DFT results

Pr2Fe2O3S2 (space group I4/mmm) / r2SCAN / hole mass (in the ab plane) 3.8 m_e
K3Er(SO4)3 (space group Pc) / r2SCAN / hole mass (at 7° from c) 43 m_e
monoclinic double perovskite Sr2InNbO6 / r2SCAN / hole mass (at 12° from the normal to the bc plane) 2.7 m_e / hole mass (at 12° from c) 3.0 m_e / hole mass (along b) 3.2 m_e
Na2(BrO3)(ClO3) (space group P21) / r2SCAN / hole mass (along [10−1]) 8.0 m_e / hole mass (along b) 9.0 m_e / hole mass (along [101]) 14 m_e
SrHoInCl6 (space group P-31c, trigonal) / r2SCAN+rVV10 / hole mass (in the ab plane) 1.1 m_e / hole mass (along c) 0.98 m_e
Cu5PSe4Cl2 (space group Amm2, orthorhombic) / r2SCAN / hole mass (along b) 0.74 m_e / hole mass (along c) 2.4 m_e / hole mass (along a) 6.5 m_e
Li2CoAlO4 (space group C2/m, monoclinic) / r2SCAN+U / hole mass (along b) 4.0 m_e / hole mass (at 10° from c) 4.2 m_e / hole mass (at 10° from the normal to the bc plane) 10 m_e
C12H30N2O7 (space group R3, rhombohedral) / r2SCAN+rVV10 / hole mass (along c) 4.7 m_e
Co2Te3O8 (space group C2/c, monoclinic) / r2SCAN+U / hole mass (at 7° from [101]) 4.9 m_e / hole mass (at 12° from [10−1]) 7.4 m_e / hole mass (along b) 9.7 m_e
NaCdPS4 (space group I-4, tetragonal) / r2SCAN+rVV10 / hole mass (in the ab plane) 2.0 m_e / hole mass (along c) 4.8 m_e
RbIn2Sn2Br7 (space group Imm2, orthorhombic) / r2SCAN+rVV10 / hole mass (along a) 0.16 m_e / hole mass (along c) 2.5 m_e
RbAuH (space group Cmmm) / r2SCAN+rVV10 / hole mass (along a) 0.24 m_e / hole mass (along c) 0.98 m_e / hole mass (along b) 5.3 m_e
Tl2CaFeF6 (space group I4/mmm, tetragonal) / r2SCAN+U / hole mass (in the ab plane) 25 m_e
CsNa2VSe4 (space group I-42m, tetragonal) / r2SCAN+rVV10 / hole mass (in the ab plane) 2.0 m_e / hole mass (along c) 1.5 m_e
NaSrNpBr6 (space group P-31c) / r2SCAN+rVV10 / hole mass (along c) 49 m_e
RaMnS2 (space group Cmcm, orthorhombic) / r2SCAN+rVV10 / hole mass (along c) 0.97 m_e / hole mass (along a) 16 m_e / hole mass (along b) 16 m_e
HgZnSeS (space group R3m) / r2SCAN+rVV10 / hole mass (in the ab plane) 0.48 m_e / hole mass (along c) 1.3 m_e
CaSn2S5 (space group Pmmn) / r2SCAN+rVV10 / hole mass (along a) 0.73 m_e / hole mass (along b) 1.2 m_e / hole mass (along c) 4.1 m_e
NaLi2AsF6 (space group R3) / r2SCAN / hole mass (in the ab plane) 13 m_e / hole mass (along c) 5.6 m_e
NaPuS2 (space group R-3m, rhombohedral) / r2SCAN / hole mass (in the ab plane) 0.47 m_e / hole mass (along c) 6.7 m_e
K2NdPmS4 (space group P2/m) / r2SCAN+rVV10 / hole mass (along b) 0.67 m_e / hole mass (along a) 0.68 m_e / hole mass (normal to the ab plane) 3.2 m_e
K3Ag3CdBr8 (space group R-3m) / r2SCAN+rVV10 / hole mass (in the ab plane) 1.9 m_e / hole mass (along c) 5.8 m_e
C18H28N2O2 (space group P-1, triclinic) / r2SCAN+rVV10 / hole mass (along a) 3.2 m_e
Ca6SeS5 (space group C2/m) / r2SCAN / hole mass (at 3° from [10−1]) 0.89 m_e / hole mass (across that direction) 0.87 m_e